First-principles data

Crystal, Symmetry, Method, Result
CrTiTaO6, "P42nm, #102", r2SCAN+U, average partial charge on chromium by Bader partitioning 1.93 e; average partial charge on titanium by Bader partitioning 2.43 e; average partial charge on tantalum by Bader partitioning 3.05 e; average partial charge on oxygen by Bader partitioning -1.24 e
KMoF6, "Immm, #71", r2SCAN+U, net magnetization 0.12 μB/atom